DFT results

Compound & System & Functional & Remark & Result \\
\hline
CHCHCHCHCH* + O* -> CHCHCHCHC* + OH* on Ru (0001) & - & RPBE//rev-vdW-DF2 & not checked against measurements & ΔE_rxn (species adsorbed separately) 0.20 eV \\
the reaction Al(CH3)* → Al* + CH3* on Mo(111) & - & optB88-vdW//rev-vdW-DF2 & this method puts whole depositions too far uphill & ΔE_rxn (species adsorbed separately) -0.20 eV \\
Si(100)-(2×1), with one Cl on each dimer atom & etch step (*Si)2(*SiCl)SiCl → the surface without it + SiCl2(g) (SiCl2 leaving, with its neighbour's Cl), 1.18 nm² cell & r2SCAN+rVV10 & not checked against measurements; for the first to leave a perfect terrace & surface reaction energy before product desorption 5.00 eV \\
α-cristobalite SiO2(101) with 4.9 single silanols per nm² & reaction O-Zr(C5H5)(NMe2)2* → O-Zr(C5H5)(NMeCH2)* + HNMe2 (hydrogen transfer between ligands; following O-H* + ZrCp(NMe2)3 → O-Zr(C5H5)(NMe2)2* + HNMe2; the grafted Zr is bonded to one O of the surface), 1.63 nm² cell & rev-vdW-DF2//r2SCAN+rVV10 & not checked against measurements & ΔE_rxn (adsorbed products, before desorption) 0.65 eV \\
Al(CH3)Cl2_ads → Al(CH3)Cl_ads + Cl_ads on aluminum-terminated Al3Ti(110) & - & r2SCAN+rVV10//rev-vdW-DF2 & this method puts whole depositions too far uphill & ΔE_rxn (species adsorbed separately) 0.23 eV \\
CCHCH(O)CH2CC* → CCCH2CH(O)CC* + H* on W(110) & - & r2SCAN+rVV10//rev-vdW-DF2 & not checked against measurements & ΔE_rxn (species adsorbed separately) -0.37 eV \\
NH2* + O* -> NH* + OH* on Ir (211) & - & r2SCAN+rVV10//rev-vdW-DF2 & not checked against measurements & ΔE_rxn (species adsorbed separately) 0.38 eV \\